Calculated properties

compound & space group & case & theory & result \\
\hline
cubic cobalt monoaluminide & P213 & sheared by +1.2% between the [110] and [001] axes & DFT (PBEsol) & mean distance to the nearest neighbour 2.360 Å; shortest distance from Al to its first shell of neighbours 2.353 Å; longest distance from Al to its first shell of neighbours 2.830 Å \\
rhombohedral C3Si2 & R3m & (0001) biaxial strain, ε∥ = +1.5%, ε⊥ = 0 & DFT (PBEsol) & mean distance to the nearest neighbour 1.748 Å; shortest distance from C to its first shell of neighbours 1.531 Å; longest distance from C to its first shell of neighbours 1.891 Å \\
In2SeS & - & sheet, +4.8% uniaxial strain along a shortest lattice vector, other dimensions held & DFT (PBE) & mean distance to the nearest neighbour 2.603 Å; height between the outermost atoms 5.405 Å; shortest distance from Se to its first shell of neighbours 2.670 Å; longest distance from Se to its first shell of neighbours 2.698 Å \\
SnSi2 & C2/m & +2% uniaxial strain along [001], other dimensions held & DFT (PBEsol) & mean distance to the nearest neighbour 2.457 Å; shortest distance from Sn to its first shell of neighbours 2.588 Å; longest distance from Sn to its first shell of neighbours 2.775 Å \\
YZn3PAs2 & P-6m2 & +2.25% biaxial strain in the (11-20) plane, other dimensions held & DFT-LDA & mean distance to the nearest neighbour 2.404 Å; shortest distance from Zn to its first shell of neighbours 2.306 Å; longest distance from Zn to its first shell of neighbours 2.635 Å \\
monoclinic HfZrTi2O8 & Pm & (001) biaxial strain, ε∥ = +2%, ε⊥ = 0 & DFT (PBE) & mean distance to the nearest neighbour 2.006 Å; shortest distance from O to its first shell of neighbours 1.897 Å; longest distance from O to its first shell of neighbours 2.241 Å \\
monoclinic H2MnO2 & C2/m & uniaxially strained by +2% along [100], zero transverse strain & rev-vdW-DF2 & mean distance to the nearest neighbour 1.223 Å; shortest distance from H to its first shell of neighbours 0.980 Å; longest distance from H to its first shell of neighbours 0.980 Å \\
orthorhombic WCoPtNi & Pmmm & (001) biaxial strain, ε∥ = +1.6%, ε⊥ = 0 & DFT (PBEsol) & mean distance to the nearest neighbour 2.603 Å; shortest distance from W to its first shell of neighbours 2.603 Å; longest distance from W to its first shell of neighbours 2.701 Å \\
trigonal Ba3SrTa2O9 & P-3m1 & (11-20) biaxial strain, ε∥ = +2%, ε⊥ = 0 & DFT (PBEsol) & mean distance to the nearest neighbour 2.184 Å; shortest distance from Ba to its first shell of neighbours 2.844 Å; longest distance from Ba to its first shell of neighbours 3.041 Å \\
tetragonal ZnPb2 & I4/mcm & cell parameters taken from ZnIn2 & DFT (PBE) & mean distance to the nearest neighbour 2.920 Å; mean distance from the Pb site to its 15 nearest neighbours 3.402 Å \\
monoclinic ordered Zr0.25Ti0.75O2 & P2/m & (100) biaxial strain, ε∥ = +3%, ε⊥ = 0 & DFT (PBE) & mean distance to the nearest neighbour 2.027 Å; shortest distance from O to its first shell of neighbours 2.009 Å; longest distance from O to its first shell of neighbours 2.194 Å \\
germanous oxide & - & two-dimensional crystal & DFT (PBE) & mean distance to the nearest neighbour 1.961 Å; height between the outermost atoms 2.222 Å; lattice constant a 3.003 Å; lattice constant b 4.646 Å; mean distance from the O site to its 3 nearest neighbours 1.962 Å \\